Calculated properties

compound  case  method  remark  ⁶⁷Zn NMR quadrupolar coupling parameter C_Q [MHz]  asymmetry parameter of the nuclear quadrupole interaction
amorphous InGaZnO4  Zn atom (neighbours O at 1.92, 1.96 and 2.01 Å; H at 1.74 Å; nearest metal In at 3.09 Å; 1.74 Å from the defect) at an O vacancy holding one H (charge +1; as H on metal; the missing O was bonded to 3 In and 1 Zn; nearest metals Zn at 1.9 Å, In at 2.0 Å, In at 2.4 Å, In at 2.4 Å and Ga at 3.5 Å)  LAK on r2SCAN geometries  such values missed their lab check; a learned potential made the glass; the sign means little, as η is near 1  20.6  0.86
amorphous Ga-Zn-O with Ga:Zn = 1:2  Zn atom (bonded to 4 O; 2.77 Å from the defect) at interstitial H (charge -1; as H on metal; nearest metals Zn at 1.7 Å, Zn at 1.7 Å, Zn at 2.8 Å, Ga at 2.8 Å and Zn at 3.1 Å)  r2SCAN  such values missed their lab check; a learned potential made the glass; usually not the lowest form at this charge  26.2  0.86